Simulation summary

## Sr2Fe2OS2Cl2 in I4/mmm, +2% uniaxial strain along [001]
r2SCAN results
D(E) averaged from about 0.2 eV below to about 0.2 eV above E_F: 0.310 states/eV per atom
spin polarisation in the vicinity of the Fermi level: -99.96 %
maximum local spin moment: 3.503 Bohr magnetons
strain-induced change in total energy: 2.025 meV/atom
stress along the uniaxial loading direction (positive for tension): 1.648 GPa

## ZrVSb in I4/mmm
r²SCAN+SOC results
theoretical bandgap: 0.0 eV

## Sc3ZnAl2 in P4/mmm, ε_biax = -3% in the (110) plane
HSE06 results
remark: without LO-TO splitting
highest Γ-point phonon frequency: 323 cm⁻¹

## LiAgGa2S4 in I-42m, ε_biax = +2.4% in the (001) plane
HISS results
lowest zone-center optical phonon frequency (negative if imaginary): 68.09 cm⁻¹

## Tl2SnPbBr6 in R3
PBEsol results
θ_D from the mean sound velocity: 89.36 K

## BaWAs3 in C2/m, at 3 GPa
r2SCAN results
D(E) averaged from about 0.2 eV below to about 0.2 eV above E_F: 0.323 states/eV per atom

## CsScSe2 in P-3m1
PBEsol results
static dielectric constant: 16

## HfGa7 in Fm-3m
PET-OMat-S (machine-learned potential) results
formation energy per atom: -0.1 eV/atom

## Sn2PtWS3Se5 in Pm
rVV10 results
remark: doubtful: the cell and its end members may not have kept one structure
mixing energy relative to Sn2Pt2S3Se5 and Sn2W2S3Se5 in the Pm structure: 37.38 meV/atom

## CsBeBrCl2 in Cc, -2.4% axial strain in the [100] direction
r2SCAN results
mean atomic volume: 31 A^3/atom

## ordered SrTe0.25Se0.75 in R-3m
MN15 results
theoretical minimum vertical band gap: 4.248 eV

## Sc4NiIr3 in I4/mmm
PBEsol results
lowest zone-center optical phonon frequency (negative if imaginary): 107.2 cm⁻¹
basal-plane resistivity due to electron-phonon scattering at room temperature: 13.82 μΩ-cm
c-axis resistivity due to electron-phonon scattering at room temperature: 5.042 μΩ-cm
electron-phonon mass enhancement parameter λ: 0.133
conduction-electron mean free path at room temperature: 18.10 nm

## In2SSe2 in C2/m
PET-MAD-S 1.6 (machine-learned potential) results
formation energy per atom: -0.7 eV/atom

## Na2S2O5 in P21/m
PBEsol results
frequency of the highest optical mode at Γ in the computed cell: 1171 cm⁻¹

## HgPbF6 in R-3
PBEsol results
remark: without LO-TO splitting
highest Γ-point phonon frequency: 493 cm⁻¹

## Hf2RhZn in P4/mmm
WC results
remark: doubtful: it includes the strain energy of another functional's geometry
formation energy per atom: -0.5 eV/atom